DFT results

According to r2SCAN, the (1 0 0) LaIrRhSnP surface (P4/nmm) (4.1 Å thick) has a mean nearest-neighbour distance of 2.516 Å, a geometric slab thickness excluding atomic radii of 2.346 Å and a minimum nearest-neighbour distance of 2.277 Å.
At the r2SCAN level, the (10-10) RhCu5 surface (R32) (6.4 Å thick) shows a mean nearest-neighbour distance of 2.461 Å, a geometric slab thickness excluding atomic radii of 5.059 Å and a minimum nearest-neighbour distance of 2.423 Å.
At the r2SCAN level, the (11-20) In3AlAs2Sb2 surface (P3m1) (6.6 Å thick) shows a mean nearest-neighbour distance of 2.631 Å, a geometric slab thickness excluding atomic radii of 5.216 Å and a minimum nearest-neighbour distance of 2.409 Å.
At the r2SCAN level, the (11-20) HfZrAsP surface (R3m) (7.3 Å thick) shows a mean nearest-neighbour distance of 2.530 Å, a geometric slab thickness excluding atomic radii of 5.930 Å and a minimum nearest-neighbour distance of 2.420 Å.
According to HSE06+D3, a sheet of Hf2ZrS3Se3 (P31m) (2 layers) has a mean nearest-neighbour distance of 2.580 Å, a z_max − z_min of the atomic positions of 9.223 Å and a mean interlayer d-spacing of 6.231 Å.
At the r2SCAN level, the (11-20) Hf2ZrC2N surface (P-3m1) (4.9 Å thick) shows a mean nearest-neighbour distance of 2.240 Å, a geometric slab thickness excluding atomic radii of 3.236 Å and a minimum nearest-neighbour distance of 2.213 Å.
According to r2SCAN, the (1 0 0) Ba2SrGe6 surface (Immm) (7.0 Å thick) has a mean nearest-neighbour distance of 2.694 Å, a geometric slab thickness excluding atomic radii of 4.899 Å and a minimum nearest-neighbour distance of 2.396 Å.
According to r2SCAN, the (11-20) La2RhPtP2 surface (P-6m2) (8.3 Å thick) has a mean nearest-neighbour distance of 2.562 Å, a geometric slab thickness excluding atomic radii of 6.438 Å and a minimum nearest-neighbour distance of 2.302 Å.
At the HSE06 level, the (11-20) BaVAsO6 surface (P312) (7.5 Å thick) shows a mean nearest-neighbour distance of 1.833 Å, a geometric slab thickness excluding atomic radii of 7.226 Å and a minimum nearest-neighbour distance of 1.604 Å.
At the r2SCAN level, the (1 0 0) V2MoO6 surface (P4_2/mnm) (9.3 Å thick) shows a mean nearest-neighbour distance of 1.852 Å, a geometric slab thickness excluding atomic radii of 9.137 Å and a minimum nearest-neighbour distance of 1.784 Å.
According to r2SCAN, the (0 1 0) Ba2Sr2Ca3 surface (P-1) (17.0 Å thick) has a mean nearest-neighbour distance of 3.942 Å, a geometric slab thickness excluding atomic radii of 15.34 Å and a minimum nearest-neighbour distance of 3.744 Å.
According to r2SCAN, the (1 0 0) TiSi2-type RuAl2 surface (3.5 Å thick) has a mean nearest-neighbour distance of 2.354 Å, a geometric slab thickness excluding atomic radii of 2.701 Å and a minimum nearest-neighbour distance of 2.262 Å.
According to HSE06, the (1 1 0) Cs3Au2Br surface (P4/mmm) (8.9 Å thick) has a mean nearest-neighbour distance of 3.734 Å, a geometric slab thickness excluding atomic radii of 6.138 Å and a minimum nearest-neighbour distance of 3.709 Å.
At the r2SCAN level, the (1 0 0) ScGeO surface (P4/nmm) (3.7 Å thick) shows a mean nearest-neighbour distance of 2.124 Å, a geometric slab thickness excluding atomic radii of 1.909 Å and a minimum nearest-neighbour distance of 1.976 Å.
At the PBEsol level, the (1 0 0) Nb8Co surface (I4/mmm) (14.4 Å thick) shows a mean nearest-neighbour distance of 2.684 Å, a geometric slab thickness excluding atomic radii of 12.57 Å and a minimum nearest-neighbour distance of 2.492 Å.
At the PBEsol level, a film with its surfaces parallel to the (11-20) planes of AgInSe2 (~9 Å thick, indexed on the ordered crystal's axes, outermost Se replaced by S) shows a mean nearest-neighbour distance of 2.490 Å, a z_max − z_min of the atomic positions of 7.230 Å and a nearest-neighbor distance between a substituted site and the rest of the film of 2.378 Å.